compound	space group	theory	static index of refraction (electronic only)	ε∞	refractive index n (λ = 589 nm)	long-wavelength Δn	double refraction for 589 nm light	E_onset (direct absorption, α = 1/μm) [eV]
Pb2FePaO8	Cmmm	r²SCAN shifted to the HSE06 gap	2.30	5.27	2.44	0.147	0.207	2.67